DFT results

| crystal | space group | case | method | remark | result |
|---|---|---|---|---|---|
| bare β-Si3N4(0001) | - | Cl atom (bonded to Ta, and to Si of the surface; Cl-Ta 2.45 Å, Cl-surface Si 2.24 Å; one of 2 alike) of intact adsorbed TaCl5, coverage 0.67 per nm² | r2SCAN ΔSCF on r2SCAN+rVV10 geometries | its lab check passed, but had no case like this; the surface is metastable, as it has a lower form; partly dissociated, with a bond stretched by over 18% | Cl 2p3/2 core ionization energy (relative to the vacuum level of the surface with no adsorbate, calibrated using one experimental peak) 206.02 eV |
| wurtzite GaN with 16.7% Ca and 16.7% Si on the cation sublattice | - | (0001) film, 0% biaxial strain, one Ga₃₂Ca₈Si₈N₄₈ SQS, single-domain | r2SCAN+rVV10 | this method missed its lab check | effective piezoelectric coefficient d33,f of a clamped film along the film normal 2.56 pm/V |
| a-GaZnO (Ga:Zn = 2:1) | - | O atom (bonded to 2 Ga and 1 Zn at 1.86 to 1.94 Å), no defects, quench #5 | HSE06 on r2SCAN geometries | such values missed their lab check; a learned potential made the glass | ¹⁷O C_Q 6.12 MHz |
| diamond cubic Si | Fd-3m | Bi on Si's site next to C on Si's site, charge 0, spin 1/2, about C3v symmetry, nucleus: Bi with 1 C at 2.60 Å and 3 Si at 2.65 Å, part of the defect, 2.6 Å from the atom with the most spin | r2SCAN on HSE06 geometries | the isotropic part lacks core polarization | ²⁰⁹Bi isotropic hyperfine parameter a 7005 MHz; anisotropic ²⁰⁹Bi hyperfine constant b (A∥ = a + 2b) 22.1 MHz |
| bare, unpassivated NiSi(010) (space group No. 62, Pnma setting, b shortest) | - | Al atom (bonded to O and 2 C, and to 2 Ni of the surface) of intact adsorbed AlMe2(OiPr), surface coverage 0.44 nm⁻² | PBEsol ΔSCF on r2SCAN+rVV10 geometries | its lab check passed, but had no case like this; the thin slab distorts; the surface is metastable, as it has a lower form; its calibration, in a metal, may not carry over; at best metastable, as a reacted form is lower | Al 2p3/2 core-level binding energy relative to EF (calibrated against one experimental peak) 73.08 eV |
| Au single adatom on hydroxylated α-Al₂O₃ (0001), bridging OH density 15.3 nm⁻² | - | - | transition-state theory on PBEsol with r2SCAN+rVV10's prefactor | the same calculation in r2SCAN+rVV10 missed its lab check on barriers | per-path rate constant for hopping in the direction with the second-lowest barrier at 25 °C 270 s⁻¹; per-path rate constant for hopping in the direction with the second-lowest barrier at 100 °C 27000 s⁻¹; per-path rate constant for hopping in the direction with the second-lowest barrier at 250 °C 5.1e+06 s⁻¹; per-path rate constant for hopping in the direction with the second-lowest barrier at 400 °C 9.3e+07 s⁻¹ |
| gas-phase abstraction Ir(acac)(CO)2 + O → Ir(CH3C(O)CHC(CH2)O)(CO)2 + OH | - | acac: acetylacetonate | transition-state theory with Eckart tunneling on r2SCAN-D4//ωB97X-D3(BJ) | not checked against measurements | log₁₀[k∞(100 °C)/(cm³ molec⁻¹ s⁻¹)] -9.6; log₁₀[k∞(200 °C)/(cm³ molec⁻¹ s⁻¹)] -9.9; log₁₀[k∞(300 °C)/(cm³ molec⁻¹ s⁻¹)] -10.2; log₁₀[k∞(400 °C)/(cm³ molec⁻¹ s⁻¹)] -10.4 |
| a-GaZnO (Ga:Zn = 5:1) | - | O atom (bonded to 3 Ga; 2.69 Å from the defect) at an O vacancy (charge 0; the missing O was bonded to 2 Ga and 1 Zn; nearest metals Ga at 1.2 Å, Ga at 1.6 Å, Zn at 2.5 Å, Ga at 3.1 Å and Ga at 3.3 Å) | r2SCAN | not checked against measurements; a learned potential made the glass; with the core hole its sign may differ | initial-state O 1s core-level shift (CLS) from the mean O binding energy in the defect-free film 0.02 eV; initial-state contribution to the O 1s binding energy shift, referenced to the same atom with no defect present -0.29 eV |
| zinc-blende GaP | F4̄3m | Gaᵢ defect, total spin moment of 0 μB in the +1 charge state and 1 μB in the 0 charge state | HSE06 | one charge is never the lowest (negative U); from an extrapolated curve; such values missed their lab check | relaxation energy in charge state 0, from the equilibrium geometry of charge state +1 0.65 eV |
| amorphous SiO_x network with stoichiometry x = 1.75 (represented by Si₄₀O₇₀) | - | reaction Si-Si + NH3 → Si-NH2 + H-Si of one molecule with one Si-Si bond, at one representative 2.32 Å bond, attacked Si coordinated to 3 O and 1 Si, leaving Si coordinated to 2 O and 2 Si at 106°, 106° and 117° to that bond | PBE0-D3(BJ) on r2SCAN+rVV10 geometries | not checked against measurements; the glass is a bond-switching model; other bonds change too | reactant complex energy with respect to the isolated molecule and the empty glass -0.10 eV |
| amorphous multicomponent oxide with In, Ga and Zn cations in a mole ratio of 3:2:1 | - | In atom (bonded to 6 O; 3.68 Å from the defect) at an O vacancy holding two H (charge 0; as two H on metals; the missing O was bonded to 3 In and 1 Ga; nearest metals In at 2.1 Å, Ga at 2.2 Å, In at 2.4 Å, In at 2.4 Å and Ga at 3.7 Å) | r2SCAN | such values missed their lab check, which had only other elements; a learned potential made the glass | ¹¹⁵In quadrupolar coupling constant C_Q -164 MHz; ηQ 0.86 |
| adsorbate-free Mo(110) | - | Br atom (bonded to Ti, and to 3 Mo of the surface; one of 2 alike) of intact adsorbed TiBr4, surface coverage 0.89 nm⁻² | r2SCAN ΔSCF on r2SCAN+rVV10 geometries | its lab check passed, but had no case like this; partly dissociated, with a bond stretched by over 18%; at best metastable, as a reacted form is lower | Br 3d5/2 core-level binding energy relative to EF (calibrated against one experimental peak) 69.91 eV |
| product-side complex of the gas-phase protolysis Al(N(CH₃)₂)3 + CH₃SH = Al(N(CH₃)₂)2(CH₃S) + HN(CH₃)₂ | - | singlet state | ωB97X-D3(BJ) | - | relative entropy at 298 K and 1 bar (vs. separated reactants) -153.8 J/(mol K); Hirshfeld charge of the first reactant fragment 0.09 e |
| adsorbate-free Ru(0001) | - | band of the symmetric Ru-C stretch of CH3 bonded to three Ru (one mode per cell) at the reacting site after the step NMe2* → NMe* + CH3* (earlier: NMe2 is adsorbed alone), 1.0 nm² supercell | PBEsol | such values missed their lab check in r2SCAN+rVV10; the product may have lower forms | harmonic wavenumber 415 cm-1 |
| distorted cubic TaN(100) without adsorbates | - | intact adsorbed RuO4, surface coverage 0.65 nm⁻² | r2SCAN on r2SCAN+rVV10 geometries | the thin slab distorts; the surface is metastable, as it has a lower form; partly dissociated, with a bond stretched by over 18%; may be in another magnetic state; a bond of the surface opens | adsorbate-modified work function 4.34 eV |
| a-InZnO (In:Zn = 1:3) | - | O atom (bonded to 3 Zn; to 4 Zn without the defect; 1.66 Å from the defect) at interstitial H (charge +1; as a hydroxyl; nearest metals Zn at 2.3 Å, Zn at 2.5 Å, In at 2.6 Å, In at 2.9 Å and Zn at 2.9 Å) | r2SCAN | not checked against measurements; a learned potential made the glass; includes a lasting rearrangement of the glass; without the cell's charged background, about 0.2 eV higher per unit of positive charge; with the core hole its sign may differ | initial-state O 1s core-level shift (CLS) from the mean O binding energy in the defect-free film -0.27 eV; initial-state contribution to the O 1s binding energy shift, referenced to the same atom with no defect present 0.00 eV |